Calculated properties

clean Ge(111) 2×2 surface with Ge adatoms, reaction SiH3CH3(g) → SiH3* + CH3* (dissociative adsorption; SiH3 goes to the Ge rest atom and CH3 to the Ge adatom) at an adatom and the nearest rest atom (bare Ge and bare Ge), 1.66 nm² cell
functional: transition-state theory on RPBE//r2SCAN+rVV10
remark: r2SCAN+rVV10 missed its lab check on barriers
log10 of the reaction rate per free site in s⁻¹ from the gas at 1 Torr and 300 °C: -16.0
log10 of the reaction rate per free site in s⁻¹ from the gas at 1 Torr and 400 °C: -13.4
log10 of the reaction rate per free site in s⁻¹ from the gas at 1 Torr and 500 °C: -11.5

one Cl atom on free-standing graphene with a divacancy whose 4 rim atoms each carry one H
functional: transition-state theory on r2SCAN+rVV10
remark: not checked against measurements; the atom probably desorbs more easily than it passes; rough, by a factor of ten or more; no tunnelling
log10 of the rate constant in s⁻¹ for crossing the barrier through the sheet from the landing site at 25 °C: -54.1
log10(A / s⁻¹) for passage through the sheet from the landing site at 25 °C: 11.9
log10 of the rate constant in s⁻¹ for crossing the barrier through the sheet from the landing site at 400 °C: -17.3
log10(A / s⁻¹) for passage through the sheet from the landing site at 400 °C: 11.9

CH₃CH₂I* → C₂H₅* + I* on ethylbenzene-precovered Ru(0001) (1.3 molecules/nm²), 1.59 nm² cell, PhEt: ethylbenzene
functional: harmonic transition-state theory on r2SCAN+rVV10//rev-vdW-DF2
remark: the same calculation in rev-vdW-DF2 missed its lab check on clean surfaces' barriers; any barrier to entering the layer is left out
log10 of the reactive sticking coefficient at 300 °C, neglecting site blocking by the layer: 0.0

baddeleyite-type HfO₂, Sn_Hf–In_Hf pair, charge -1
functional: DFT-r2SCAN
q_Bader(O) averaged over 2 atoms 1.4 Å from the defect center: -1.33 e
net Bader charge of one oxygen atom located 2.4 Å from the centre of the defect: -1.30 e
net Bader charge of one oxygen atom located 2.5 Å from the centre of the defect: -1.29 e
q_Bader(O) averaged over 2 atoms 2.9 Å from the defect center: -1.33 e
q_Bader(O) averaged over 2 atoms 3.1 Å from the defect center: -1.34 e
q_Bader(O) averaged over 2 atoms 3.3 Å from the defect center: -1.29 e